DFT results

compound & space group & case & functional & calculated energy gap [eV] \\
\hline
GaCo3Fe4 & R-3m & - & DFT (PBE) & 0.00 \\
AlVNb2 & P4_2/mmc & treated as non-magnetic & r2SCAN meta-GGA & 0.00 \\
Sc2Te3 & Fddd & - & HSE06 hybrid DFT & 0.70 \\
ScNa3F6 & P2_1/c & - & r2SCAN meta-GGA & 7.95 \\